Calculated properties

formula	space group	case	functional	remark	Griffith mode-I fracture toughness (lowest over the crack front's directions) [MPa m^0.5]	Griffith mode-I fracture toughness (highest over the crack front's directions) [MPa m^0.5]
Bi (bismuth)	R-3m	decohesion between adjacent (0001) planes, A7 type	r²SCAN	this method missed its lab check; leaves out plastic flow and lattice trapping	0.085	0.087
MgF2	P42/mnm	cleavage on the (001) plane, rutile-type structure	r²SCAN	this method missed its lab check; leaves out plastic flow and lattice trapping	0.63	0.65
Al2O3 (aluminum oxide)	R-3c	decohesion between adjacent (01-12) planes, corundum phase	r²SCAN	this method missed its lab check; leaves out plastic flow and lattice trapping	1.29	1.30
NiAl (nickel monoaluminide)	Pm-3m	decohesion between adjacent (110) planes	r²SCAN	this method missed its lab check; leaves out plastic flow and lattice trapping	0.86	0.99
CaF2 (calcium fluoride)	Fm-3m	decohesion between adjacent (110) planes, isostructural with calcium fluoride	r²SCAN	this method missed its lab check; leaves out plastic flow and lattice trapping	0.396	0.417
GeTe (germanium telluride)	R3m	decohesion between adjacent (11-20) planes, polar rhombohedral structure	r²SCAN	this method missed its lab check; leaves out plastic flow and lattice trapping	0.197	0.232
TiSi2	Fddd	cleavage on the (110) plane, C54 structure, axes b < a < c	r²SCAN	this method missed its lab check; r2SCAN probably overstates the clean faces' magnetism; leaves out plastic flow and lattice trapping	1.05	1.08
IrAl	Pm-3m	decohesion between adjacent (100) planes	r²SCAN	this method missed its lab check; leaves out plastic flow and lattice trapping	1.30	1.31